Calculated properties

Crystal & Symmetry & Method & Result \\
\hline
GaSi3Ti2 & Amm2 & r2SCAN & plasma frequency 3.50 eV; rms Fermi velocity 4.59 ×10⁵ m/s; resistivity times mean free path 21.2 ×10⁻¹⁶ Ω m²; lowest plasma frequency 2.70 eV; highest plasma frequency 4.52 eV; resistivity times mean free path along best axis 14.4 ×10⁻¹⁶ Ω m² \\
PdPt2Y4 & R-3m & r2SCAN & plasma frequency 3.94 eV; rms Fermi velocity 4.29 ×10⁵ m/s; resistivity times mean free path 14.3 ×10⁻¹⁶ Ω m²; lowest plasma frequency 3.67 eV; highest plasma frequency 4.07 eV; resistivity times mean free path along best axis 13.6 ×10⁻¹⁶ Ω m² \\
Nb3S8V & R-3m & r²SCAN+rVV10 & plasma frequency 1.93 eV; rms Fermi velocity 2.65 ×10⁵ m/s; resistivity times mean free path 38.0 ×10⁻¹⁶ Ω m²; lowest plasma frequency 0.62 eV; highest plasma frequency 2.32 eV; resistivity times mean free path along best axis 26.5 ×10⁻¹⁶ Ω m² \\
CoHfSi3 & Cmmm & r2SCAN & plasma frequency 3.74 eV; rms Fermi velocity 5.44 ×10⁵ m/s; resistivity times mean free path 20.4 ×10⁻¹⁶ Ω m²; lowest plasma frequency 2.21 eV; highest plasma frequency 4.46 eV; resistivity times mean free path along best axis 14.2 ×10⁻¹⁶ Ω m² \\
B6ReSc2 & Pbam & r2SCAN & plasma frequency 2.43 eV; rms Fermi velocity 3.09 ×10⁵ m/s; resistivity times mean free path 30.0 ×10⁻¹⁶ Ω m²; lowest plasma frequency 1.53 eV; highest plasma frequency 3.48 eV; resistivity times mean free path along best axis 15.4 ×10⁻¹⁶ Ω m² \\
In3Sb & P63/mmc & r²SCAN+rVV10 & plasma frequency 5.19 eV; rms Fermi velocity 9.61 ×10⁵ m/s; resistivity times mean free path 18.8 ×10⁻¹⁶ Ω m²; lowest plasma frequency 4.46 eV; highest plasma frequency 6.41 eV; resistivity times mean free path along best axis 13.6 ×10⁻¹⁶ Ω m² \\
Al12Ce3Ru4 & P63/mmc & r2SCAN & plasma frequency 1.35 eV; rms Fermi velocity 1.73 ×10⁵ m/s; resistivity times mean free path 61.4 ×10⁻¹⁶ Ω m²; lowest plasma frequency 0.73 eV; highest plasma frequency 1.58 eV; resistivity times mean free path along best axis 50.0 ×10⁻¹⁶ Ω m² \\
Ca2Ge3HfPt4 & P-4m2 & r2SCAN & plasma frequency 3.18 eV; rms Fermi velocity 3.71 ×10⁵ m/s; resistivity times mean free path 20.0 ×10⁻¹⁶ Ω m²; lowest plasma frequency 3.05 eV; highest plasma frequency 3.25 eV; resistivity times mean free path along best axis 18.7 ×10⁻¹⁶ Ω m² \\
AlCuPdZr & P-3m1 & r2SCAN & plasma frequency 3.63 eV; rms Fermi velocity 3.95 ×10⁵ m/s; resistivity times mean free path 16.1 ×10⁻¹⁶ Ω m²; lowest plasma frequency 2.13 eV; highest plasma frequency 4.18 eV; resistivity times mean free path along best axis 12.5 ×10⁻¹⁶ Ω m² \\
La3PtRh2Sn3 & P-62m & r2SCAN & plasma frequency 2.90 eV; rms Fermi velocity 3.88 ×10⁵ m/s; resistivity times mean free path 24.8 ×10⁻¹⁶ Ω m²; lowest plasma frequency 2.44 eV; highest plasma frequency 3.64 eV; resistivity times mean free path along best axis 16.4 ×10⁻¹⁶ Ω m² \\
InMg3Zn & C2/m & r2SCAN & plasma frequency 7.18 eV; rms Fermi velocity 11.1 ×10⁵ m/s; resistivity times mean free path 11.1 ×10⁻¹⁶ Ω m²; lowest plasma frequency 6.81 eV; highest plasma frequency 7.66 eV; resistivity times mean free path along best axis 9.85 ×10⁻¹⁶ Ω m² \\
CuPdTi4 & Cmmm & r2SCAN & plasma frequency 3.62 eV; rms Fermi velocity 3.57 ×10⁵ m/s; resistivity times mean free path 15.2 ×10⁻¹⁶ Ω m²; lowest plasma frequency 3.41 eV; highest plasma frequency 3.87 eV; resistivity times mean free path along best axis 12.8 ×10⁻¹⁶ Ω m² \\
Au6Mg5Ni & Immm & r2SCAN & plasma frequency 6.14 eV; rms Fermi velocity 8.33 ×10⁵ m/s; resistivity times mean free path 11.6 ×10⁻¹⁶ Ω m²; lowest plasma frequency 5.87 eV; highest plasma frequency 6.44 eV; resistivity times mean free path along best axis 10.7 ×10⁻¹⁶ Ω m² \\
P3S2TeY6 & C2/m & r2SCAN & plasma frequency 3.98 eV; rms Fermi velocity 6.59 ×10⁵ m/s; resistivity times mean free path 21.6 ×10⁻¹⁶ Ω m²; lowest plasma frequency 3.32 eV; highest plasma frequency 4.43 eV; resistivity times mean free path along best axis 18.6 ×10⁻¹⁶ Ω m² \\
Ni2Ti4Zn5 & P2/m & r2SCAN & plasma frequency 2.94 eV; rms Fermi velocity 2.80 ×10⁵ m/s; resistivity times mean free path 17.1 ×10⁻¹⁶ Ω m²; lowest plasma frequency 2.37 eV; highest plasma frequency 3.72 eV; resistivity times mean free path along best axis 10.9 ×10⁻¹⁶ Ω m² \\
Pd3S4Sc & Pm-3n & r2SCAN & plasma frequency 2.68 eV; rms Fermi velocity 2.96 ×10⁵ m/s; resistivity times mean free path 23.4 ×10⁻¹⁶ Ω m² \\
AsBi2Rh3 & Cmc21 & r2SCAN & plasma frequency 2.26 eV; rms Fermi velocity 2.61 ×10⁵ m/s; resistivity times mean free path 27.9 ×10⁻¹⁶ Ω m²; lowest plasma frequency 1.98 eV; highest plasma frequency 2.60 eV; resistivity times mean free path along best axis 22.0 ×10⁻¹⁶ Ω m² \\
Hf & Cmcm & r2SCAN & plasma frequency 3.59 eV; rms Fermi velocity 3.39 ×10⁵ m/s; resistivity times mean free path 13.7 ×10⁻¹⁶ Ω m²; lowest plasma frequency 3.31 eV; highest plasma frequency 3.85 eV; resistivity times mean free path along best axis 11.5 ×10⁻¹⁶ Ω m² \\
Au3GaLa3 & C2/m & r2SCAN & plasma frequency 2.56 eV; rms Fermi velocity 2.73 ×10⁵ m/s; resistivity times mean free path 22.6 ×10⁻¹⁶ Ω m²; lowest plasma frequency 1.87 eV; highest plasma frequency 3.34 eV; resistivity times mean free path along best axis 14.0 ×10⁻¹⁶ Ω m² \\
La3Ru2Ga9 & Immm & r2SCAN & plasma frequency 1.83 eV; rms Fermi velocity 3.22 ×10⁵ m/s; resistivity times mean free path 54.2 ×10⁻¹⁶ Ω m²; lowest plasma frequency 1.63 eV; highest plasma frequency 2.15 eV; resistivity times mean free path along best axis 44.5 ×10⁻¹⁶ Ω m² \\
Ag5Sb & Amm2 & r2SCAN & plasma frequency 6.21 eV; rms Fermi velocity 9.83 ×10⁵ m/s; resistivity times mean free path 13.5 ×10⁻¹⁶ Ω m²; lowest plasma frequency 5.90 eV; highest plasma frequency 6.66 eV; resistivity times mean free path along best axis 11.8 ×10⁻¹⁶ Ω m² \\
NiPt3Zn & C2/m & r2SCAN & plasma frequency 3.93 eV; rms Fermi velocity 3.44 ×10⁵ m/s; resistivity times mean free path 13.8 ×10⁻¹⁶ Ω m²; lowest plasma frequency 3.50 eV; highest plasma frequency 4.31 eV; resistivity times mean free path along best axis 12.0 ×10⁻¹⁶ Ω m² \\
PtSbY2 & Amm2 & r²SCAN+rVV10 & plasma frequency 3.25 eV; rms Fermi velocity 5.14 ×10⁵ m/s; resistivity times mean free path 25.3 ×10⁻¹⁶ Ω m²; lowest plasma frequency 2.31 eV; highest plasma frequency 4.31 eV; resistivity times mean free path along best axis 15.6 ×10⁻¹⁶ Ω m² \\
AgBaPtSn2 & P4/nmm & r2SCAN & plasma frequency 4.52 eV; rms Fermi velocity 6.52 ×10⁵ m/s; resistivity times mean free path 16.6 ×10⁻¹⁶ Ω m²; lowest plasma frequency 3.67 eV; highest plasma frequency 4.88 eV; resistivity times mean free path along best axis 14.2 ×10⁻¹⁶ Ω m² \\